formula  symmetry  theory  remark  total magnetic moment per atom [μB per atom]
monoclinic NiRhIr<sub>2</sub>Pt<sub>2</sub>  P2/m  LDA  -  0.0
monoclinic Na<sub>2</sub>BeSiSe<sub>4</sub>  C2/c  r2SCAN  -  0.0
rhombohedral Sr<sub>4</sub>CrO<sub>6</sub>  R-3c  r2SCAN  the magnetic order is undecided  0.2
Ta2Te3  R-3m  r2SCAN  -  0.0
MgCd2BeS4  C2221  HSE06  -  0.0
trigonal BeSi<sub>4</sub>Te  P3m1  r2SCAN+rVV10  -  0.0
AuScO2  P63/mmc  HSE06  -  0.0
cubic Pb<sub>4</sub>B<sub>6</sub>O<sub>13</sub>  I-43m  HSE06  -  0.0
orthorhombic Rb<sub>7</sub>AsS<sub>2</sub>  Cmcm  HSE06+D3  -  0.0
cubic HfNb<sub>3</sub>C<sub>3</sub>  Pm-3m  r2SCAN  -  0.0
triclinic La<sub>8</sub>Ti<sub>7</sub>IrNb<sub>7</sub>MoO<sub>48</sub>  P1  r2SCANh  -  0.0
NaSc7V7O28(ClO4)  Fmm2  HSE06  -  0.0
orthorhombic Sc<sub>4</sub>Mg<sub>2</sub>HfTaAs<sub>8</sub>  Cmmm  r2SCAN  -  0.0
rhombohedral CsC<sub>6</sub>  R-3m  r2SCAN  -  0.0
rhombohedral Cs<sub>10</sub>Si<sub>4</sub>Te<sub>3</sub>  R3m  r2SCAN  -  0.0
triclinic LiY<sub>15</sub>In<sub>15</sub>AsO<sub>48</sub>  P1  HSE06  -  0.0
α-vanadium(V) oxide  Pmmn  r2SCAN+U+rVV10  -  0.0
hexagonal ScHf<sub>13</sub>As<sub>14</sub>  P6<sub>3</sub>  r2SCAN  -  0.0
rhombohedral yttrium oxychloride  R-3m  HSEsol  -  0.0
triclinic Fe<sub>17</sub>O<sub>18</sub>  P-1  r2SCAN+U+rVV10  -  0.0
trigonal Ba<sub>6</sub>P<sub>2</sub>S<sub>3</sub>  P-3m1  r2SCAN+rVV10  -  0.0
cubic Ag<sub>2</sub>Ru<sub>2</sub>O<sub>7</sub>  Fd-3m  r2SCAN+U  -  0.4
monoclinic Co<sub>3</sub>Pt  P2/m  r2SCAN  -  1.6
Lu5Bi3S12  C2  r2SCAN+rVV10  -  0.0